Crystal, System, Theory, Voronoi spin population of the atom [electrons]
diamond cubic silicon, "oxygen–gold defect pair (O_i–Au_Si), charge 0, spin 1/2, about Cs symmetry, nucleus: Si with 4 Si at 2.36 Å, 3.83 Å from the atom with the most spin, mean of 2 alike", PBEsol on HSE06 geometries, 0.033